{"formula": "Mo(110) with adsorbed Mo(C6H6)2", "xc": "RPBE//rev-vdW-DF2", "remark": "the same calculation in rev-vdW-DF2 missed its lab check", "adsorption energy E_ads (negative = bound) [eV]": -0.15}
{"formula": "Ru(C6H6)(chd) adsorbed on Ru(10-15) precovered with 1.2 chd per nm²", "case": "1.69 nm² cell, chd: 1,3-cyclohexadiene", "xc": "r2SCAN+rVV10//rev-vdW-DF2", "remark": "the same calculation in rev-vdW-DF2 missed its lab check on clean surfaces; an adsorbate's ring lies on the surface, and has nearly left its metal", "adsorption energy E_ads (negative = bound) [eV]": -3.75}
{"formula": "HCOOH adsorbed on Rh(211) precovered with 5.6 Cl per nm²", "case": "1.07 nm² cell", "xc": "RPBE//rev-vdW-DF2", "remark": "the same calculation in rev-vdW-DF2 missed its lab check on clean surfaces", "adsorption energy E_ads (negative = bound) [eV]": 0.19, "adsorption energy penalty vs. the clean surface (positive = weaker binding) [eV]": 0.57}
{"formula": "SiH3Cl adsorbed on Si-terminated tetragonal WSi2(112) precovered with 4.0 N(CH3)2 per nm²", "case": "1.24 nm² cell", "xc": "r2SCAN+rVV10//rev-vdW-DF2", "remark": "the same calculation in rev-vdW-DF2 missed its lab check on clean surfaces", "adsorption energy E_ads (negative = bound) [eV]": -0.33, "adsorption energy penalty vs. the clean surface (positive = weaker binding) [eV]": 0.01}